Simulation summary

| Crystal | Space group | Case | Theory | Remark | Result |
|---|---|---|---|---|---|
| hexagonal SnWS4 | P-6m2, hexagonal | - | rev-vdW-DF2 | without LO-TO splitting | highest phonon wavenumber at q = 0 (without LO–TO splitting) 397 cm⁻¹ |
| Sr4Sn3Si | Pmm2 | -1.5% uniaxial strain along [001] | r²SCAN | - | electronic density of states near the Fermi level (within about 0.2 eV) 0.346 states/eV per atom; E_strained − E_unstrained 1.682 meV atom⁻¹; uniaxial stress (tension positive) -1.045 GPa |
| monoclinic V2Ti2C3 | C2/m, monoclinic | (001)-plane biaxial strain: -2.25% | PET-MAD-S 1.6 (machine-learned potential) | - | E_strained − E_unstrained 14.11 meV atom⁻¹; mean biaxial stress (tension positive) -9.969 GPa |
| cubic ordered Cs0.75Rb0.25Br | Im-3m, cubic | - | GGA-PBEsol | - | average volume per atom 37.4 Å³ per atom |